BaCoRuP2 (I-4m2) was studied in DFT (r2SCAN), where its real part of the relative permittivity at 633 nm equals 1.9 and its absorptive part ε2 of the complex permittivity for 633 nm light equals 14.
Within DFT (r2SCAN), Ba9Ge3N2 (P-3m1) is found to have a real part of the relative permittivity at 633 nm of 10 and an absorptive part ε2 of the complex permittivity for 633 nm light of 13.
Within DFT (r2SCAN), SrY3Ir8 (R3m) is found to have a real part of the relative permittivity at 633 nm of -13 and an absorptive part ε2 of the complex permittivity for 633 nm light of 34.
Sc3Pd4Al2 (P-3m1) was studied in DFT (r2SCAN), where its real part of the relative permittivity at 633 nm equals -3.7 and its absorptive part ε2 of the complex permittivity for 633 nm light equals 11.